Calculated properties

| Compound | Case | Theory | Remark | Result |
|---|---|---|---|---|
| (-111)-oriented monoclinic HfO2 after surface hydroxylation (2.3 × 10¹⁴ terminal and 2.3 × 10¹⁴ bridging OH groups/cm²) | Cl atom (in Cl5Si2; bonded to Si; Cl-Si 2.04 Å; one of 2 alike) of reacted Si2Cl6 (split into Cl5Si2 (on Hf and O) and Cl (on Hf)), 0.76 nm⁻² coverage | PBEsol ΔSCF on r2SCAN+rVV10 geometries | its lab check passed, but had no case like this; other products may be lower | Cl 2p3/2 core-level binding energy (CLBE, from the surface's pre-adsorption vacuum level, aligned to one measured peak) 204.58 eV |
| bare Ru(0001) | Cl atom (bonded to 3 Ru of the surface) of reacted Si(nPr)Cl3 (split into C3H7Cl2Si (on Ru) and Cl (on Ru)), coverage 0.99 per nm² | PBEsol ΔSCF on r2SCAN+rVV10 geometries | its lab check passed, but had no case like this; other products may be lower | Cl 2p3/2 core-level binding energy (CLBE, Fermi-level reference, aligned to one measured peak) 199.01 eV |
| hydroxyl-covered (0001) face of alpha-Al2O3 bearing 15.3 bridged OH groups per square nanometre | Cl atom (in CH3AlCl; bonded to Al; accepting an H bond from O) of the adsorbed product of the step O-H* + AlMe2Cl → O-AlMeCl* + CH4, 0.73 nm⁻² coverage | r2SCAN ΔSCF on r2SCAN+rVV10 geometries | its lab check passed, but had no case like this; the product may have lower forms | Cl 2p3/2 core-level binding energy (CLBE, from the surface's pre-adsorption vacuum level, aligned to one measured peak) 202.02 eV |
| OH-terminated amorphous SiO2 (4.1 OH nm⁻²) | Cl atom (in ClHf; bonded to Hf) of the adsorbed product of the step O-H* + (O)2HfCl2* → (O)3HfCl* + HCl (earlier: HfCl4 binds at O-H and loses Cl as HCl, then the grafted group loses Cl as HCl to another O-H), 0.69 nm⁻² coverage | r2SCAN ΔSCF on r2SCAN+rVV10 geometries | its lab check passed, but had no case like this; one small patch, and a learned potential made the glass; the surface is metastable, as it has a lower form; the product may have lower forms | Cl 2p3/2 core-level binding energy (CLBE, from the surface's pre-adsorption vacuum level, aligned to one measured peak) 205.25 eV |